Calculated properties

With rev-vdW-DF2, we obtain for Hf2TiSiGe [Cm] (remark: doubtful: it includes the strain energy of another functional's geometry) a ΔE_mix vs. C2/m Hf₂TiSi₂ and C2/m Hf₂TiGe₂ of 3.911 meV atom⁻¹.